Calculated properties

Zr2ScC3 (I4/mmm), (001) facet, 13.8 Å thick film by rev-vdW-DF2 (remark: doubtful: it includes the strain energy of another functional's geometry) -> surface energy per unit area 1.9 J m⁻²
orthorhombic MgSiO3 perovskite, (001) facet, 7.1 Å thick film by PET-OMat-S (machine-learned potential) -> surface energy per unit area 1.3 J m⁻²
NiPtZr2 (Amm2), (010) facet, 10.1 Å thick film by PET-OMat-S (machine-learned potential) -> surface energy per unit area 1.6 J m⁻²
NiSi2 (Fm-3m), (111) surface, 9.4 Å film by DFT-LDA (remark: doubtful: it includes the strain energy of another functional's geometry) -> surface energy per unit area 1.3 J m⁻²